With PET-OMat-S+D3(BJ) (machine-learned potential), we obtain for CdHgI4 [P-4m2] a mean atomic volume of 40.3 Å^3/atom.
With LDA (VWN), we obtain for Ag3 C1 Sc1 [Pm-3m, No. 221] a density of electronic states g(E) within roughly 0.2 eV on either side of the Fermi level of 0.823 states/eV per atom.
Calculations on HfZr3O8 [Pmmm] (at 9 GPa) with optB88-vdW yield a calculated band gap of 3.35 eV.
Calculations on monoclinic silver carbonate (ε_biax = +4.5% in the (100) plane) with vdW-DF-C09 yield an energy relative to the unstrained structure of 19.10 meV/atom and an average of the two in-plane principal stresses (tension taken as positive) of 5.613 GPa.